Computed values

compound & symmetry & system & theory & remark & result \\
\hline
IrIn$_2$ & - & (110) slab, t ≈ 9 Å, outermost In atoms replaced with Zn & HSE & doubtful & mean density of states in a window of roughly ±0.2 eV centred on E$_F$ 0.400 states/eV per atom \\
Ga2Al5PAs6 & Cm & neutral P-on-Ga antisite (next to 4 As), 28-atom cell & GGA-PBEsol & - & average outward displacement of the defect's nearest neighbors 0.050 Å; largest atomic shift in the host crystal 0.074 Å \\
Rb$_4$OBr$_2$(100) surface & No. 139 & film 5.4 angstroms in thickness & r²SCAN & - & surface energy σ 0.15 J/m² \\
Ti$_2$Si$_5$C$_7$ & No. 160 & phosphorus at the silicon position (site 2 of 5), 20% P doping & DFT-LDA & doubtful: the moment doesn't fit the electron count, so bands are partly filled on this k-mesh & cell spin magnetic moment 0.651 μ_B; largest atomic spin magnetic moment 0.423 μ_B \\
ScPdP & Pnma & (001) surface, 11.2 Å film & GGA-PBEsol & - & electron work function 3.23 eV \\
B27 TiSi & - & - & vdW-DF-cx & - & mean density of states in a window of roughly ±0.2 eV centred on E$_F$ 0.305 states/eV per atom \\
Ti$_2$TaAl$_3$ & No. 65 & - & PET-OMAD-S (machine-learned potential) & - & bulk modulus B$_0$ 119 GPa \\
CaLa2CSn & P4/mmm & neutral La interstitial, 30-atom cell, from the pure elements & r2SCAN+SOC & - & formation energy E$_f$ 3.77 eV \\
rhombohedral Ni$_3$Se$_2$(0001) surface & No. 155 & film 9.5 angstroms in thickness & DFT-LDA & - & electron work function 5.27 eV \\
TiMoGe$_4$ & No. 31 & - & r²SCAN & - & optical reflectivity at a wavelength of 589 nm 47.21 %; n(589 nm) 4.483; k at 589 nm 1.976; n(193 nm) 1.513; k at 193 nm 3.040 \\
Sc$_4$Pb$_5$Ge$_3$ & No. 8 & - & BLYP & doubtful: it includes the strain energy of another functional's geometry & ΔE$_f$ -0.13 eV/atom \\
SrZn2P2 & I4/mmm & - & r²SCAN & - & ΔE$_f$ -0.75 eV/atom \\
MgMnSe2 & P-4m2 & - & WC & - & largest atomic spin magnetic moment 4.225 μ_B \\
Mg$_3$AgIn$_{12}$ & No. 123 & neutral indium vacancy (site 3 of 5), 32-atom cell, chemical potentials of the pure elements & PET-OMAD-S (machine-learned potential) & - & formation energy E$_f$ 0.36 eV \\
Sb4Se3 & R-3m & neutral Se vacancy (3-fold site), 28-atom cell, Se-rich & SevenNet-0 (machine-learned potential) & doubtful: it includes the strain energy of another functional's geometry & formation energy E$_f$ 1.14 eV \\
zircon-type YVO$_4$ & - & calcium at the vanadium position, on 1 of 6 sublattice sites & GGA-PBEsol & doubtful: the cell isn't fully relaxed & cell spin magnetic moment 1.001 μ_B; largest atomic spin magnetic moment 0.521 μ_B \\
ordered In$_{0.5}$Al$_{0.5}$Se & No. 140 & - & SG4 & - & lowest zone-center optical phonon frequency (negative if imaginary) 28.68 cm⁻¹ \\
Ti$_9$ZnIn$_2$ & No. 123 & neutral oxygen at an interstitial site, 24-atom host supercell & HSE & - & mean density of states in a window of roughly ±0.4 eV centred on E$_F$ 0.688 states/eV per atom \\
Y$_3$Rh$_2$NiIn$_3$ & No. 189 & - & PET-OMat-S (machine-learned potential) & - & lowest zone-center optical phonon frequency (negative if imaginary) 75.10 cm⁻¹ \\
CuHg$_2$GaTe$_4$ & No. 121 & silver at the copper position, on 1 of 4 sublattice sites & HSE & doubtful: it includes the strain energy of another functional's geometry & substitutional energy 0.06 eV \\
MoTaS$_2$Se$_2$ & No. 187 & neutral native tantalum interstitial, 24-atom host supercell & r2SCAN+D3(BJ) & - & mean density of states in a window of roughly ±0.4 eV centred on E$_F$ 0.276 states/eV per atom \\
ordered InP$_{0.125}$As$_{0.875}$ & No. 38 & iron at the indium position (site 3 of 5), on 1 of 16 sublattice sites & GGA-PBEsol & doubtful: the moment doesn't fit the electron count, so bands are partly filled on this k-mesh & theoretical energy of the lowest unoccupied state relative to the highest occupied state 0.000 eV \\
Ta$_5$Nb$_2$Ni$_6$ & - & (10$\bar{1}$1) slab, roughly 8 angstroms thick, using the ordered phase's crystallographic axes & HSE & - & electron work function 4.30 eV \\
Cd$_4$ZnS$_3$Se$_2$(010) surface & No. 8 & film 6.2 angstroms in thickness & HSE03 & - & electron affinity χ 3.77 eV \\